DFT results

Compound, Space group, System, expt., Theory, Remark, Result
rhombohedral AgCu, R-3m, +0.75% [0001] uniaxial strain, unstrained AgCu (amorphous): density 9.75 g/cm³ (metallic glass), r²SCAN, -, length of lattice vector a 2.772 Å; unit-cell parameter c 13.20 Å; D_calc 9.728 g/cm^3; average nearest-neighbor distance 2.720 Å; min. Ag–1NN distance 2.720 Å; maximum distance from Ag to its first-shell neighbors 2.772 Å
tetragonal Fe5Pt3, I-4m2, under an applied pressure of 6 GPa, -, r²SCAN, -, magnetic moment per atom 1.95 μ_B/atom
tetragonal BaNiPdP4, I-4m2, -1.5% [100] uniaxial strain, -, PBEsol+DMFT, -, largest local d moment surviving at long times in the paramagnet 0.058 Bohr magnetons; maximum equal-time d-shell moment 0.977 Bohr magnetons; QP mass enhancement 1.105
hexagonal Mn5Co, P-62m, shear strain of +3% between the [0001] and [11-20] directions, -, rSCAN, -, "near-Fermi-level density of states (DOS, window half-width ≈ 0.2 eV) 1.188 states/eV per atom"
tetragonal CuAuSn, I4/mmm, "+3% biaxial strain in (001), no Poisson relaxation", -, SevenNet-l3i5 (machine-learned potential), -, elastic strain energy 17.16 meV per atom; mean biaxial stress (tension positive) 4.410 GPa
cubic WMn2, Fd-3m, -, -, MS2, -, "near-Fermi-level density of states (DOS, window half-width ≈ 0.2 eV) 1.109 states/eV per atom"
tetragonal Ba4Mg8SnBiAs6, I-42m, -, -, PBEsol, -, "near-Fermi-level density of states (DOS, window half-width ≈ 0.4 eV) 0.469 states/eV per atom"
zeta-FeZn13, -, -, -, SCAN, -, calculated band gap E_g 0.00 eV
RhAg3Cu4, P2/m, -, -, PBEsol, -, Rh-site bond length averaged over the 12 nearest neighbours 2.726 Å
orthorhombic Ti2VAu, Ama2, -, -, PBEsol, -, transverse elastic wave velocity in the polycrystal 3.115 km/s; Debye temperature (elastic) 416.5 K
monoclinic ThSnS3, P21/m, -, -, MACE-MPA-0 (machine-learned potential), without LO-TO splitting, highest Γ-point phonon frequency 298 cm^-1
tetragonal Ti2CoAu, P4/mmm, -, -, LDA, doubtful: it includes the strain energy of another functional's geometry, E_form -0.36 eV per atom
trigonal NaCuCdS2, P3m1, under an applied pressure of 6 GPa, -, PBEsol, -, conduction-band effective mass 0.15 m₀
monoclinic Ag2HgSnSTe3, Cm, -, -, OFR2, doubtful: the gap is so narrow that the bands may be crossed or inverted, calculated band gap E_g 0.09 eV
CrCo2, Pnma, -, -, PBEsol, -, mean atomic volume 10.2 A^3/atom
triclinic BaSrGa4O8, P1, -, -, LDA, doubtful: it includes the strain energy of another functional's geometry, E_form -2.53 eV per atom
tetragonal magnesium dicarbide (MgC2), P42/mnm, -, -, HSE06, -, calculated min. direct gap 4.017 eV; median energy of optical transitions 8.302 eV
Ti7Ni6, R-3m, -0.75% biaxial strain in the (0001) plane, -, HISS, -, calculated band gap E_g 0.00 eV
cubic Sn3InN, Pm-3m, -, -, PBEsol, -, optical reflectance for 589 nm light 79.66 %; RI at 589 nm 2.308; k at 589 nm 5.869; RI at 193 nm 0.563; k at 193 nm 2.064
monoclinic ZrW2SeS5, Cm, -, -, HSE06, -, calculated band gap E_g 0.00 eV
tetragonal FeSn4, P4/mcc, biaxially strained by +0.5% in the (001) plane, -, N12, -, mean atomic volume 22.0 A^3/atom
tetragonal HfZrTi2Pd4Cu4Ga4, I-42m, -, -, PBEsol, -, "near-Fermi-level density of states (DOS, window half-width ≈ 0.4 eV) 0.428 states/eV per atom"
hexagonal tin ditelluride (SnTe2), P63mc, "-3% biaxial strain in (0001), no Poisson relaxation", -, rev-vdW-DF2, doubtful, "near-Fermi-level density of states (DOS, window half-width ≈ 0.2 eV) 0.549 states/eV per atom"
tetragonal Cd4SnSe5, I-4, lattice fixed to that of Cd4ZnSe5, -, LDA, -, conduction-band effective mass 0.68 m₀